- O6 Sc3 V1 (Ibca): r2SCAN+U (remark: the magnetic order is undecided) magnetization M 0.00 Bohr magnetons per atom
- Ca3 Li4 (P-6m2): vdW-DF-cx magnetization M 0.00 Bohr magnetons per atom
- As1 La2 Pt8 (P4/mmm): r2SCAN magnetization M 0.00 Bohr magnetons per atom
- phoenicochroite (Pb2CrO5): HSE06 magnetization M 0.00 Bohr magnetons per atom
- Cu2 Hg1 S2 Sn1 Te2 (C2): r2SCAN+rVV10 magnetization M 0.00 Bohr magnetons per atom
- Ba1 K1 O6 Ta2 (P4/mmm): r2SCAN magnetization M 0.00 Bohr magnetons per atom
- α-SnS (Pnma): optB86b-vdW magnetization M 0.00 Bohr magnetons per atom
- Ba8AgGa2 (C2/m): r2SCAN+rVV10 (remark: the magnetic order is undecided) magnetization M 0.34 Bohr magnetons per atom
- Al1 Hg1 Sr1 (Pnma): r2SCAN magnetization M 0.00 Bohr magnetons per atom
- CuPt-ordered InGaP2 (R3m): r2SCAN magnetization M 0.00 Bohr magnetons per atom
- Cd4 Cu1 Se5 (I-4m2): r2SCAN (remark: the magnetic order is undecided) magnetization M 0.00 Bohr magnetons per atom
- Li9 N1 S3 (Pm-3m): HSE06+D3 magnetization M 0.00 Bohr magnetons per atom
- BiAl2Se4 (P4/nnc): HSE06+D3 magnetization M 0.00 Bohr magnetons per atom
- Cs3P2 (C2/c): HSEsol magnetization M 0.20 Bohr magnetons per atom
- B2 LiMg (Pm-3m): r2SCAN+rVV10 magnetization M 0.00 Bohr magnetons per atom
- Bi1 O6 Sc1 Sr2 (P2_1/c): r2SCAN magnetization M 0.00 Bohr magnetons per atom
- MnPtAsO6 (P-31c): r2SCAN magnetization M 0.44 Bohr magnetons per atom
- In3 Ir1 Sc4 (P4/mmm): r2SCAN+rVV10 (remark: the magnetic order is undecided) magnetization M 0.12 Bohr magnetons per atom
- Cd2 Ge1 S4 (I-4): r2SCAN+rVV10 magnetization M 0.00 Bohr magnetons per atom
- Ba5 Dy8 O21 Zn4 (I4/m): PBE0 (remark: 4f moments left out) magnetization M 0.00 Bohr magnetons per atom
- O9 P3 Sb1 (Cc): r2SCAN magnetization M 0.00 Bohr magnetons per atom
- La1 Li2 Nb2 O7 (I4/mmm): r2SCAN magnetization M 0.00 Bohr magnetons per atom
- B1 Ni2 (Pnma): r2SCAN magnetization M 0.00 Bohr magnetons per atom
- Ir2 Sb1 Sn1 (P-6m2): r2SCAN+rVV10 magnetization M 0.00 Bohr magnetons per atom